When SiMe3Cl adsorbed on fluorinated bixbyite In2O3(111), with 10.1 F per nm² (0.56 intact molecules per nm²) is calculated with r2SCAN+rVV10 (remark: one of several forms of this termination; at best metastable, as a reacted form is lower in r2SCAN+rVV10), the shortest Cl(adsorbate)-In(surface) bond length is 2.68 Å, the largest-magnitude change in Si-Cl bond length on adsorption (signed) is 0.074 Å and the largest-magnitude change in Si-C bond length on adsorption (signed) is -0.013 Å.